First-principles data

With GGA-PBEsol, we obtain for rhombohedral VTiC2 [R-3m] an electronic DOS in a window of about ±0.2 eV centered on the Fermi energy of 0.408 states/eV per atom and a mean Fermi velocity ⟨v_F⟩ of 4.170 10⁵ m/s.
Calculations on orthorhombic CoFe7 [Immm] with GGA-PBEsol yield an electronic DOS in a window of about ±0.2 eV centered on the Fermi energy of 0.842 states/eV per atom, a spin polarization P close to the Fermi level of 34.45 % and a maximum spin magnetic moment on a single atom of 2.502 μ_B.
Calculations on rhombohedral AlB4N4P [R3m] (under biaxial strain of +1.5% in the (0001) plane) with LDA yield an electronic DOS in a window of about ±0.2 eV centered on the Fermi energy of 0.029 states/eV per atom.
With WC, we obtain for tetragonal IrRuSi4 [P4/mmm] an electronic DOS in a window of about ±0.2 eV centered on the Fermi energy of 0.563 states/eV per atom.
With rSCAN, we obtain for trigonal Nb2TaN3 [P-3m1] an electronic DOS in a window of about ±0.2 eV centered on the Fermi energy of 0.435 states/eV per atom.
With SCAN, we obtain for orthorhombic iridium ditelluride [Pnnm] an electronic DOS in a window of about ±0.2 eV centered on the Fermi energy of 0.756 states/eV per atom.